DFT results

| compound | system | theory | remark | result |
|---|---|---|---|---|
| methylated amorphous SiO2 (a model of SiOCH), with 2.8 Si-CH3 and 1.4 OH per nm² | inhibitor layer of tris(dimethylamino)(methyl)silane (bound by SiMe(NMe2)3 + H* → SiC5H15N2* + C2H7N), 1.45 nm² cell | HSE06-D3(BJ)//r2SCAN+rVV10 | r2SCAN+rVV10 missed its lab check on layers' densities and losses; another form might fill its gaps; one patch of a glass that a learned potential made; the slab may have a lower form | θ<sub>sat</sub>, until sites run out or further molecules gain over 0.5 eV less than the first 0.7 molecules per nm² |
| a-HfO<sub>2</sub> slab with 6.7 surface OH per nm² | inhibitor layer of butanethiol (bound by BuSH + OH* → C4H9S* + H2O), 1.19 nm² supercell | rev-vdW-DF2//r2SCAN+rVV10 | r2SCAN+rVV10 missed its lab check on layers' densities and losses; one patch of a glass that a learned potential made | θ<sub>sat</sub>, until sites run out or further molecules gain over 0.6 eV less than the first 3.3 molecules per nm² |
| bare (110) face of tungsten | inhibitor layer of chlorotrimethylsilane (bound by SiMe3Cl → SiC3H9* + Cl*), 1.48 nm² supercell | rev-vdW-DF2//r2SCAN+rVV10 | r2SCAN+rVV10 missed its lab check on layers' densities and losses; its electronic state is in doubt | θ<sub>sat</sub>, until sites run out or further molecules gain over 0.6 eV less than the first 2.0 molecules per nm² |
| a-Al<sub>2</sub>O<sub>3</sub> slab with 7.2 surface OH per nm² | inhibitor layer of (tert-butyl)(dimethylamino)dimethylsilane (bound by SiMe2(tBu)(NMe2) + H* → SiC6H15* + C2H7N), 1.11 nm² supercell | ωB97M-V//r2SCAN+rVV10 | r2SCAN+rVV10 missed its lab check on layers' densities and losses; one patch of a glass that a learned potential made; the slab has a lower form; this layer may not form | θ<sub>sat</sub>, until sites run out or further molecules gain over 0.6 eV less than the first 1.8 molecules per nm² |
| amorphous Si<sub>3</sub>N<sub>4</sub> surface with 4.3 NH<sub>2</sub> nm⁻² and 4.3 NH nm⁻² | inhibitor layer of 1-octanethiol (bound by OctSH + NH2* → C8H17S* + NH3), 1.16 nm² supercell | optB88-vdW//r2SCAN+rVV10 | r2SCAN+rVV10 missed its lab check on layers' densities and losses; one patch of a glass that a learned potential made; the slab has a lower form; this layer may not form | θ<sub>sat</sub>, until sites run out or further molecules gain over 0.6 eV less than the first 3.4 molecules per nm² |
| bare (110) face of molybdenum | inhibitor layer of butyltrihydroxysilane (bound by Si(nBu)(OH)3 → SiC4H11O3* + ½ H2), 1.54 nm² supercell | RPBE//r2SCAN+rVV10 | r2SCAN+rVV10 missed its lab check on layers' densities and losses; its electronic state is in doubt | θ<sub>sat</sub>, until sites run out or further molecules gain over 1.7 eV less than the first 4.6 molecules per nm² |
| pristine (100) surface of TiN | inhibitor layer of methanethiol (bound by MeSH → CH3S* + ½ H2), 1.78 nm² supercell | optB88-vdW//r2SCAN+rVV10 | r2SCAN+rVV10 missed its lab check on layers' densities and losses; its electronic state is in doubt | θ<sub>sat</sub>, until sites run out or further molecules gain over 0.9 eV less than the first 6.2 molecules per nm² |
| bare Cu(111) | inhibitor layer of imidazole (bound by imidazole → C3H3N2* + ½ H2), 1.48 nm² cell | r2SCAN+rVV10 | this method missed its lab check on layers' densities and losses | θ<sub>sat</sub>, until sites run out or further molecules gain over 0.5 eV less than the first 6.1 molecules per nm² |